Computed values

We ran PET-OMAD-S (machine-learned potential) on AlGa2P3(11-20) [No. 156] (film thickness 3.9 Å) and found that its specific surface energy is 0.77 J/m2.